First-principles data

Q: What does r2SCAN meta-GGA give for orthorhombic ZrHf3Ge2 (Fmm2)?
A: The average volume of hafnium atoms by Bader partitioning is 18.8 Å^3, the average volume of zirconium atoms by Bader partitioning is 17.0 Å^3 and the average volume of germanium atoms by Bader partitioning is 21.5 Å^3.

Q: What does r2SCAN+rVV10 give for triclinic C11H14ClNO3S (P-1)?
A: The average volume of carbon atoms by Bader partitioning is 9.6 Å^3, the average volume of hydrogen atoms by Bader partitioning is 6.3 Å^3, the average volume of oxygen atoms by Bader partitioning is 18.2 Å^3, the average volume of nitrogen atoms by Bader partitioning is 13.4 Å^3, the average volume of sulfur atoms by Bader partitioning is 5.6 Å^3 and the average volume of chlorine atoms by Bader partitioning is 29.9 Å^3.

Task: estimate the r2SCAN meta-GGA result for orthorhombic SnRh2Sr2 (Fdd2).
Answer: average volume of strontium atoms by Bader partitioning 20.1 Å^3, average volume of rhodium atoms by Bader partitioning 28.4 Å^3 and average volume of tin atoms by Bader partitioning 28.2 Å^3

Task: estimate the r2SCAN+U+rVV10 result for orthorhombic MnAgK2Cl5 (Cmc21).
Answer: average volume of potassium atoms by Bader partitioning 20.1 Å^3, average volume of silver atoms by Bader partitioning 20.8 Å^3, average volume of manganese atoms by Bader partitioning 12.4 Å^3 and average volume of chlorine atoms by Bader partitioning 30.3 Å^3

Task: estimate the r2SCAN meta-GGA result for Be2InO2(PO4) (C2/c).
Answer: average volume of beryllium atoms by Bader partitioning 1.4 Å^3, average volume of indium atoms by Bader partitioning 12.5 Å^3, average volume of phosphorus atoms by Bader partitioning 2.8 Å^3 and average volume of oxygen atoms by Bader partitioning 15.6 Å^3

Task: estimate the r2SCAN+rVV10 result for monoclinic CuBaS3 (P21).
Answer: average volume of barium atoms by Bader partitioning 26.3 Å^3, average volume of copper atoms by Bader partitioning 13.8 Å^3 and average volume of sulfur atoms by Bader partitioning 26.7 Å^3

Task: estimate the r2SCAN meta-GGA result for tetragonal Pt5CoP (P4/mmm).
Answer: average volume of cobalt atoms by Bader partitioning 10.0 Å^3, average volume of platinum atoms by Bader partitioning 16.7 Å^3 and average volume of phosphorus atoms by Bader partitioning 10.7 Å^3

Q: What does r2SCAN meta-GGA give for orthorhombic RhSbS3 (Pnma)?
A: The average volume of rhodium atoms by Bader partitioning is 14.4 Å^3, the average volume of antimony atoms by Bader partitioning is 21.4 Å^3 and the average volume of sulfur atoms by Bader partitioning is 21.5 Å^3.